Simulation summary

SbS$_{2}$ (C2/m) by perturbation theory for the dielectric response (r²SCAN) → high-frequency dielectric constant ε$_{∞}$ used in the polaron model 10.68
Pt3P2S8 (P-3m1) by perturbation theory for the dielectric response (r²SCAN) → high-frequency dielectric constant ε$_{∞}$ used in the polaron model 6.07
Cd8Se7S (F-43m) by r2SCAN → high-frequency dielectric constant ε$_{∞}$ used in the polaron model 6.43, total (electronic + ionic) dielectric constant used for polaron modeling 10.0, mean LO-phonon energy E$_{LO}$ 26 meV
ZrTaO$_{4}$ (P2$_{1}$/c) by r2SCAN → high-frequency dielectric constant ε$_{∞}$ used in the polaron model 6.90, total (electronic + ionic) dielectric constant used for polaron modeling 33.6, mean LO-phonon energy E$_{LO}$ 67 meV